Computed values

- gas-phase dissociative ionization e⁻ + GaMeI2 → GaMeI⁺ + I + 2 e⁻: B2GP-PLYP-D3(BJ)//ωB97X-D3(BJ) (remark: not checked against measurements) thermochemical threshold at 0 K 9.76 eV
- As1 Ga1, substitutional Cr on the Ga site: r²SCAN N_unpaired (q = +1) 2, N_unpaired (q = 0) 3, N_unpaired (q = -1) 4, local magnetic moment on the Cr atom in charge state +1, within its PAW sphere 2.64 Bohr magnetons, local magnetic moment on the Cr atom in charge state 0, within its PAW sphere 2.95 Bohr magnetons, local magnetic moment on the Cr atom in charge state -1, within its PAW sphere 3.25 Bohr magnetons
- gas-phase reaction [Lu(NMe2)3]2 → 2 Lu(NMe2)3: r2SCAN-D4//PBE0-D3(BJ) (remark: not checked against measurements) 298 K dissociation enthalpy 276.0 kJ mol⁻¹
- gaseous Mg(OMe)2, name: dimethoxomagnesium: binary-encounter-Bethe (BEB) theory on Hartree-Fock orbitals with an ωB97M-V threshold (remark: not checked against measurements) total electron-impact ionization cross section at the peak 11.8 Å², incident electron energy at maximum ionization cross section 78 eV
- amorphous TiO2 with 4.1 OH per nm², tricarbonyl(trimethylenemethane)ruthenium adsorbed on a full inhibitor layer of aniline (bound by aniline + OH* → C6H6N* + H2O; 2.7 per nm²), less one molecule per cell,, 1.46 nm² cell: r2SCAN+rVV10 (remark: not checked against measurements; one patch of a glass that a learned potential made) adsorption energy for molecular (undissociated) adsorption, negative if favourable -0.77 eV
- ZnO:Mg (33.3 cat%), layered hexagonal structure with the layers fixed flat, epitaxially strained to the (0001) plane of the wurtzite phase at -3% biaxial strain, single Zn32Mg16O48 SQS: GGA-PBEsol (remark: not checked against measurements) energy relative to the wz film 328.1 meV per formula unit
- (2×1) dimer reconstruction of silicon (100) bearing one chemisorbed hydrogen atom on each dimer atom, reaction Si-H* + SiH4 → Si-SiH3* + H2 (ligand exchange on a hydrogen-ended surface), 1.18 nm² surface cell: r2SCAN+rVV10 (remark: not checked against measurements) activation energy from the adsorbed state 2.48 eV, relative energy of the TS (separated reactants = 0) 2.29 eV, reverse activation energy relative to the adsorbed products 2.47 eV, overall barrier height including desorption, max(Ej − Ei) over all states i and later states j 2.48 eV
- dissociation of SiH3Cl* into SiH2Cl* and H* on the Si-terminated (112) surface of tetragonal MoSi2 precovered with 16.9 Si/nm², 1.24 nm² surface supercell: RPBE//rev-vdW-DF2 (remark: the surface itself rearranges; the layer rearranges into a lower form than its reference; the layer has a lower arrangement that the search missed; counts from the reactant's rearranged layer; the reactant is unbound in this method, so this means little) activation barrier relative to the adsorbed reactant 0.47 eV
- gas-phase dissociation Rh(acac)(cod)⁻ → Rh(acac)⁻ + cod, acac: acetylacetonato, cod: 1,5-cyclooctadiene: ωB97M-V//ωB97X-D3(BJ) (remark: not checked against measurements; a ground state's spin is unsure; spin-contaminated; the ion is at best metastable) ΔE of dissociation at 0 K 2.96 eV
- amorphous In-Ga-Zn oxide (In:Ga:Zn = 1:4:1), O atom (neighbours Ga at 1.83 Å (which has 3 O), Ga at 1.86 Å (4 O), Zn at 1.98 Å (4 O); 3.03 Å from the defect) at an O vacancy holding two H (charge +1; as H2; the missing O was bonded to 3 Ga; nearest metals Ga at 1.9 Å, Ga at 2.4 Å, Ga at 2.8 Å, Ga at 3.0 Å and Ga at 3.2 Å): HSE06 on r2SCAN geometries (remark: a learned potential made the glass; this form is never the stable one in HSE06) s contribution to the local spin moment in the PAW sphere 0.007 electrons, spin-up minus spin-down p occupancy of the atom's PAW sphere 0.050 electrons
- alpha-quartz SiO2, B–H complex (B(Si)–H(i)), charge 0, atom: O with 2 Si at 1.63 Å, 2.3 Å from the defect: r2SCAN ΔSCF (remark: such values missed their lab check) O 1s core-electron binding energy shift (ΔCEBE) relative to the pristine lattice 0.21 eV, O 1s initial-state CLS vs. defect-free bulk 0.30 eV, final-state relaxation contribution to the O 1s BE shift from the perfect-lattice value -0.09 eV
- clean Ge(001)-2×1 at an in-plane strain of +1.5%, reaction SiH2Cl2(g) → SiHCl2* + H* (dissociative adsorption) at the two atoms of one dimer (bare Ge and bare Ge), surface cell area 2.64 nm²: RPBE//r2SCAN+rVV10 (remark: not checked against measurements) adsorption energy before reaction, E(adsorbed) − E(separated) 0.39 eV, energy of the product relative to the separated reactants -0.83 eV
- elementary step AlH(CH3)2* → AlH(CH3)* + CH3* over the Al termination of θ-CuAl2(001) in the presence of 2.2 preadsorbed acac ligands per nm², 1.83 nm² cell, acac: acetylacetonate: rev-vdW-DF2 (remark: this method missed its lab check on clean surfaces' barriers; the layer has a lower arrangement that the search missed; the surface itself rearranges; counts from the reactant's rearranged layer) transition-state energy relative to the gas-phase reactant -1.39 eV
- amorphous InGaZnO_x (In/Ga/Zn molar ratio 3/1/2), 12 Ga atoms, pristine structure from quench run 3: r2SCAN with semicore states (remark: such values missed their lab check; a learned potential made the glass) average magnitude of the ⁷¹Ga quadrupole coupling constant C_Q over all Ga atoms 13.8 MHz, mean gallium-71 quadrupolar coupling magnitude C_Q for the 10 atoms with 4 oxygen nearest neighbours 13.9 MHz
- clean (010) face of orthorhombic NiSi (Pnma, shortest axis b), surface Ni atom (bonded to H and 5 Si, and to Si of the adsorbate; 0.2 Å above the adsorbate-free surface's top heavy atom) beside intact adsorbed SiH2(NMe2)2, adsorbed at an areal density of 0.89/nm²: RPBE ΔSCF on r2SCAN+rVV10 geometries (remark: its lab check passed, but had no case like this; the thin slab distorts; the surface is metastable, as it has a lower form; its calibration, in a metal, may not carry over) Fermi-referenced Ni 2p3/2 XPS binding energy calibrated to a single measured peak 853.19 eV
- gaseous Ru(CO)(N2)⁻, doublet, anion of: carbonyl(dinitrogen)ruthenium: ωB97X-D3(BJ) energy of zero-point vibrations 0.401 eV, lowest harmonic frequency 19 cm-1, maximum harmonic vibrational wavenumber 2293 cm-1
- amorphous In-Ga-Zn oxide (In:Ga:Zn = 4:2:3), O atom (bonded to 1 In, 1 Ga and 1 Zn; 2.64 Å from the defect) at interstitial H (charge -1; as a hydroxyl; nearest metals Ga at 2.2 Å, Zn at 2.2 Å, Ga at 2.5 Å, Zn at 2.6 Å and In at 3.1 Å): r²SCAN (remark: not checked against measurements; a learned potential made the glass; metals trap two of the electrons, and in HSE06 such forms are almost never as stable as charge +1; includes a lasting rearrangement of the glass; without the cell's charged background, about 0.2 eV higher per unit of positive charge; with the core hole its sign may differ) initial-state O 1s core-level binding energy shift relative to the O average in the defect-free film -0.35 eV, initial-state O 1s core-level binding energy shift relative to the same atom in the defect-free structure -0.31 eV
- single H2 molecule on a free-standing nanoporous h-BN monolayer (one N and its three nearest neighbours removed, 6 pore-edge atoms substituted by O), at the transition state for permeation: HSE06-D3(BJ) on r2SCAN+rVV10 geometries computed band gap at Γ for a periodic sheet of 68 atoms 5.86 eV
- C1 Si1 (P6_3mc), Sn_Si at a triple Shockley stacking fault (3SSF) of type (5,3) on (0001), 4H polytype, Zhdanov notation read towards the Si face, charge state 0: HSE06 on r2SCAN geometries (VASP) (remark: not checked against measurements) segregation energy at the site closest to the fault plane (relative to the bulk hexagonal site, negative if bound) 0.043 eV, minimum segregation energy near the stacking fault (bulk h-site reference, negative for binding) -0.001 eV
- amorphous InGaZnO_x (In/Ga/Zn molar ratio 2/2/1), O atom (bonded to 1 In and 2 Ga; 2.04 Å from the defect) at interstitial H (charge -1; as a hydroxyl; nearest metals Ga at 2.5 Å, In at 2.7 Å, Ga at 3.2 Å, In at 3.2 Å and Ga at 3.5 Å): LAK on r2SCAN geometries (remark: such values missed their lab check; a learned potential made the glass; it may ionize in a larger cell; metals trap two of the electrons, and in HSE06 such forms are almost never as stable as charge +1; includes a lasting rearrangement of the glass) ¹⁷O NMR quadrupolar coupling parameter C_Q 3.25 MHz
- gas-phase reaction GeF4(NH2Me) → GeF4 + MeNH2: PBE0-D3(BJ) (remark: not checked against measurements) BDE_298 85.9 kJ mol⁻¹, reaction entropy ΔSr (298 K, 1 bar) 151 J/(mol K)
- reaction AlF2Cl(g) + e⁻ → AlFCl⁻(g) + F(g): ωB97M-V//ωB97X-D3(BJ) (remark: not checked against measurements) thermochemical threshold at 0 K 4.35 eV
- HfN (Fm-3m), H trapped at a vacancy of Hf, H next to 1 N: r²SCAN (remark: rough, from a coarse k-mesh) trace of the relaxation volume tensor -1.8 Å³
- tetragonal (P42/nmc) HfO2 with Gd on 6.25% of the cation sites and Ta on 6.25% of the cation sites, stress-free, one quasi-random Hf28Gd2Ta2O64 cell: r2SCAN+rVV10 (remark: the tetragonal cell is distorted, and is tetragonal only on average) V/N_cation 33.46 Å³
- Cu, DFT-r2SCAN optimised crystal structure: LAK + Boltzmann transport with a constant mean free path (remark: not checked against measurements) transverse orbital magnetoresistance ratio averaged over three axes for field times mean free path of 100 T nm 0.027 %, transverse orbital magnetoresistance ratio averaged over three axes for field times mean free path of 1000 T nm 2.0 %, orbital Δρ/ρ (B ∥ I, three-axis average, Bℓ = 100 T nm) 0.062 %, orbital Δρ/ρ (B ∥ I, three-axis average, Bℓ = 1000 T nm) 4.8 %
- Al at the [1-100](11-23) STGB in hcp Ru (tilt axis [1-100], boundary plane (11-23)), solute concentration at the boundary of 1 atom/0.83 nm²: RPBE (remark: the same calculation in r2SCAN missed its lab check) solute binding energy at the most stable site relative to a substitutional site in bulk Ru, negative if bound -0.75 eV
- Si3≡Si• dangling bond near the SiO2/Si(001) interface, 0.7 Å into the Si from interface 2, total charge +1, reaction: Si-H + H in a bond of the channel → bare Si + H2: r²SCAN (remark: one path at one site in one model; the same calculation in HSE06 missed its lab check) back-reaction barrier, Eb,rev 0.38 eV
- gas-phase bond fission of RhH(PF3)2 yielding Rh(PF3)2 + H: r2SCAN-D4//ωB97X-D3(BJ) (remark: not checked against measurements) dissociation energy at 0 K 2.76 eV
- reaction Si2H3(g) + e⁻ → SiH2Si⁻(g) + H(g), parent molecule: disilenyl radical: ωB97M-V//ωB97X-D3(BJ) (remark: not checked against measurements) thermochemical threshold at 0 K 1.11 eV
- Al2 Mg1 O4 (Fd-3m), cleavage along the (311) plane, spinel structure, a cut that shares one atomic plane's atoms between the two sides, with O outermost on both sides: r²SCAN (remark: not checked against measurements; may depend on the slab's thickness; this cut was chosen for its relaxed work, and a flat one may break fewer bonds) unrelaxed work of separation (both surfaces combined) 5.77 J/m2, unrelaxed cleavage energy per broken bond 1.77 eV
- gaseous Ge(OAc)2, name: bis(acetato)germanium: ωB97X-D3(BJ) energy of zero-point vibrations 2.815 eV
- amorphous InGaZnO_x (In/Ga/Zn molar ratio 1/3/6), O atom (bonded to 2 Ga and 2 Zn; 2.63 Å from the defect) at an O vacancy holding one H (charge +1; as H on metal; the missing O was bonded to 1 In, 1 Ga and 2 Zn; nearest metals Ga at 1.9 Å, Zn at 2.0 Å, Zn at 2.4 Å, In at 2.8 Å and Zn at 3.6 Å): LAK on r2SCAN geometries (remark: such values missed their lab check; a learned potential made the glass) ¹⁷O NMR quadrupolar coupling parameter C_Q -2.91 MHz